DFT results

Calculations on a C antisite on the Si site adjacent to Cl substituting for C in 4H-silicon carbide (4H polytype, charge +2, spin 1/2, on the hexagonal site of Si and the quasi-cubic site of C, about Cs symmetry, nucleus: C with 1 C at 1.57 Å and 3 Si at 1.91 to 1.95 Å, 1.57 Å from the atom with the most spin, mean of 2 alike) with r2SCAN on HSE06 geometries (remark: in a test radical the isotropic part was over 25% off the all-electron value) yield an isotropic ¹³C hyperfine coupling constant of -14.5 MHz and a ¹³C anisotropic hyperfine parameter b (A∥ = a + 2b) of 1.44 MHz.
With r2SCAN on HSE06 geometries, we obtain for a substitutional Ge impurity adjacent to a substitutional Mg impurity in diamond (carbon) (charge -1, spin 1/2, about Cs symmetry, nucleus: C with 4 C at 1.55 to 1.58 Å, 2.56 Å from the atom with the most spin, mean of 2 alike) (remark: in a test radical the isotropic part was over 25% off the all-electron value) an isotropic ¹³C hyperfine coupling constant of 20.5 MHz and a ¹³C anisotropic hyperfine parameter b (A∥ = a + 2b) of 1.43 MHz.